RbCuMn2Cl8 (P-3) was studied in r2SCAN+U+rVV10, where its Cu NQCC (absolute value) equals 2.32 MHz, its highest ν_NQR(Cu) equals 1.16 MHz, its EFG Vzz (Mn) equals -1.21 ×10²¹ V/m², its quadrupole asymmetry parameter for manganese equals 0.00, its Mn NQCC (absolute value) equals 9.62 MHz and its highest ν_NQR(Mn) equals 2.89 MHz.
Within r2SCAN+rVV10 shifted to the HSE06 gap, C10H8N2O4 (C2/c) is found to have a RI at 589 nm (29° from the c axis) of 1.62, a refractive index n at 47° from [100] (λ = 589 nm) of 1.93 and a refractive index along the b axis at 589 nm of 2.07.
Within r2SCAN, WRh2Pt (I4/mmm) is found to have a ρλ along the worst axis of 11.1 ×10⁻¹⁶ Ω m².
Within r2SCAN, Ca3MgAg (P2_1/m) is found to have a ρλ along the worst axis of 26.9 ×10⁻¹⁶ Ω m².
KPb2PuBr8 (P2/m) was studied in r2SCAN+rVV10, where its dNN(Pu–Br) equals 2.87 Å, its dNN(Pb–Br) equals 2.94 Å and its dNN(K–Br) equals 3.16 Å.
Ti2Pd2Sn (Cmcm) was studied in r2SCAN, where its free-carrier plasma frequency equals 3.73 eV, its rms band velocity at the Fermi level equals 4.20 ×10⁵ m/s, its ρ·λ equals 16.0 ×10⁻¹⁶ Ω m², its ħω_p,min equals 2.57 eV, its maximum plasma frequency equals 4.86 eV and its product of resistivity and electron mean free path along the most favourable axis equals 9.95 ×10⁻¹⁶ Ω m².
Within r2SCAN, Ru2ZnB2 (Cmmm) is found to have a distance between nearest boron atoms of 1.81 Å, a dNN(Ru–B) of 2.20 Å and a dNN(Zn–B) of 2.60 Å.
MgAu3Al (Pmmm) was studied in r2SCAN, where its real part ε1 of the complex permittivity for 633 nm light equals -20 and its imaginary part of the dielectric function at 633 nm equals 15.
Within r2SCAN+rVV10, La(NO3)3 (P2_1/c) is found to have a Bader volume averaged over La sites of 17.7 Å^3, a Bader volume averaged over N sites of 5.8 Å^3 and a Bader volume averaged over O sites of 15.3 Å^3.
The Mössbauer hyperfine parameters of 155Gd in NaGdCu6O8 (Pm-3) was studied in r2SCAN, where its Gd isomer shift relative to the SmPd3 source equals 0.50 mm/s, its quadrupole coupling eQV_zz at the Gd site equals 0.41 mm/s, its EFG Vzz (Gd) equals 0.92 ×10²¹ V/m² and its quadrupole asymmetry parameter for gadolinium equals 0.42.
Within r2SCAN, NaBC (P-6m2) is found to have an average volume per atom of 9.5 Å^3/atom.
C14H18CuMo4N10O13 (P-1) was studied in r2SCAN+rVV10, where its second-order elastic constant C24 equals 5.4 GPa, its second-order elastic constant C25 equals 1.6 GPa, its second-order elastic constant C26 equals 6.2 GPa, its second-order elastic constant C34 equals 4.4 GPa, its second-order elastic constant C35 equals 8.2 GPa and its second-order elastic constant C36 equals -0.4 GPa.